- h-BN, carbon–carbon defect pair (C_B–C_N), at the measured lattice, charge +1, spin 1/2, about C2v symmetry, nucleus: B with 2 N at 1.43 Å and 1 C at 1.54 Å, 1.54 Å from the atom with the most spin, mean of 2 alike: DFT-HSE06 (remark: in a test radical the isotropic part was over 25% off the all-electron value) ¹¹B isotropic HFCC -18.7 MHz, A_dip(¹¹B) (A∥ = A_iso + 2A_dip) 1.19 MHz